First-principles data

r2SCAN+rVV10 predicts that the band of the C-H stretch of CH3 bonded to N (the higher in wavenumber of 2 such; 3 modes per cell) at the reacting site after the step O-H* + SiMe2(NMe2)2 → O-SiMe(NMe2)2* + CH4 on OH-terminated amorphous SiO2 (4.1 OH nm⁻²) (supercell cross-section 1.5 nm²) (remark: such values missed their lab check in r2SCAN+rVV10; one small patch, and a learned potential made the glass; the product may have lower forms) has a harmonic freq. (intensity-weighted avg.) of 3042 1/cm, a Morse-corrected vibrational frequency of 2910 1/cm and a harmonic vibrational frequency upon H-to-D isotopic substitution of 2244 1/cm.
PBEsol at r2SCAN's lattice gives the (C_i + O_i) complex in silicon-I (charge 0, Cs symmetry, local vibrational mode: the 2nd highest of 5) a harmonic mode frequency ω (64-site supercell, Brillouin zone sampled at one point) of 824 1/cm.
GGA-PBEsol predicts that the band of the rock of SiH3 bonded to O (the lower in wavenumber of 2 such; one mode per cell) at the reacting site after the step O-H* + SiH3(NSi2H6) → O-SiH3* + disilazane on hydroxylated α-Al2O3(0001) slab bearing 15.3 bridging OH per square nanometer of surface (supercell cross-section 1.4 nm²) (remark: such values missed their lab check in r2SCAN+rVV10; the product may have lower forms) has a harmonic frequency of 713 1/cm.
RPBE at r2SCAN's lattice gives Si_Hf in m-hafnia (charge 0, C1 symmetry, local vibrational mode: the 2nd highest of 2, mainly a stretch of O-Si) (remark: its lab check passed, but had no case like this; may lie within the host's longitudinal optical band) a harmonic vibrational frequency of 822 1/cm.